Calculated properties

compound & space group & system & functional & QP gap Eg from r2SCAN-based G0W0 [eV] & minimum spin-conserving direct band gap (r2SCAN+G0W0) [eV] & exchange splitting of the conduction band minimum from G0W0 on top of r2SCAN [eV] & VBM spin splitting from G0W0 with an r2SCAN starting point [eV] \\
\hline
Mn2ScSbO6 & P1 & start: r²SCAN & G0W0@r2SCAN & 3.44 & 3.46 & 0.00 & 0.00 \\